DFT results

At the PET-OMAD-S (machine-learned potential) level, rhombohedral GaAl3As3Bi (R3m) shows a bulk modulus K of 57 GPa.
At the PET-OMat-S (machine-learned potential) level, tetragonal Pt2Zr (I4/mmm) shows a bulk modulus K of 180 GPa.
According to PET-OMAD-S+D3(BJ) (machine-learned potential), monoclinic Sn2ZrS2Se4 (C2/m) has a bulk modulus K of 42 GPa.
At the GGA-PBEsol level, tetragonal Ga4Pt3La (P4/mmm) shows a bulk modulus K of 130 GPa.
According to MACE-MPA-0 (machine-learned potential), monoclinic Al4PdIr (C2/m) has a bulk modulus K of 168 GPa.
At the SevenNet-0 (machine-learned potential) level, monoclinic ScYRb2S4 (P2/m) shows a bulk modulus K of 46 GPa.
According to BEEF-vdW, trigonal ThMgI6 (P-31m) has a bulk modulus K of 7 GPa.
At the HSE level, tetragonal GaIn3Sb4 (P-4m2) shows a bulk modulus K of 46 GPa.
According to r²SCAN, tetragonal CuSrSF (P4/nmm) has a bulk modulus K of 75 GPa.
According to GGA-PBEsol, rhombohedral SnZnBr6 (R-3) has a bulk modulus K of 25 GPa.
At the PET-OMat-S (machine-learned potential) level, trigonal TaNb2HfN4 (P3m1) shows a bulk modulus K of 315 GPa.
At the GGA-PBEsol level, BaGaBi (P3m1) shows a bulk modulus K of 36 GPa.
At the PET-MAD-S 1.6+D3(BJ) (machine-learned potential) level, KNaYScTe4 (P2/m) shows a bulk modulus K of 33 GPa.
At the PET-MAD-S 1.6 (machine-learned potential) level, LiIrS2 (P-3m1) shows a bulk modulus K of 79 GPa.
According to PET-OMAD-S (machine-learned potential), cubic Ag3Ge (Pm-3m) has a bulk modulus K of 99 GPa.
According to HSE, rhombohedral RhLuF6 (R-3) (remark: doubtful: it relaxed to a cell whose proportions differ from the given one's by over 8%) has a bulk modulus K of 13 GPa.
At the GGA-PBEsol level, orthorhombic ZnSbInS4 (Imma) shows a bulk modulus K of 71 GPa.
At the PET-MAD-S 1.6 (machine-learned potential) level, Hg3STe2 (Cmc21) shows a bulk modulus K of 43 GPa.
At the PET-OMat-S (machine-learned potential) level, monoclinic TiAg4TeS3 (Cm) shows a bulk modulus K of 39 GPa.
At the GGA-PBEsol level, Zr2Sn (I4/mcm) shows a bulk modulus K of 112 GPa.
According to GGA-PBEsol, rhombohedral LiSiNO (R3m) has a bulk modulus K of 124 GPa.
According to GGA-PBEsol, Hf2WN3 (Immm) has a bulk modulus K of 310 GPa.
At the N12 level, tetragonal ZnZrMg (P4/nmm) shows a bulk modulus K of 75 GPa.
According to GGA-PBEsol, cubic InFeMn2 (F-43m) (remark: not the ground state) has a bulk modulus K of 159 GPa.
According to r²SCAN, NiAs-type SnIr (P63/mmc) has a bulk modulus K of 172 GPa.
At the GGA-PBEsol level, tetragonal ZnTiZr4 (P4/mmm) shows a bulk modulus K of 102 GPa.
According to GGA-PBEsol, tetragonal LiCa2SrN (P4/mmm) has a bulk modulus K of 37 GPa.
At the GGA-PBEsol level, orthorhombic Ga4InAs4Sb (Imm2) shows a bulk modulus K of 62 GPa.
According to PET-MAD-S 1.6 (machine-learned potential), La2CuAu (Amm2) has a bulk modulus K of 57 GPa.
According to HSE, tetragonal Ta2Ti2N3 (I4/mmm) has a bulk modulus K of 302 GPa.
At the DFT-LDA level, tetragonal NbCaNO2 (P4mm) shows a bulk modulus K of 114 GPa.
At the HSE level, tetragonal Ag3Mg2Ca (P4/mmm) shows a bulk modulus K of 51 GPa.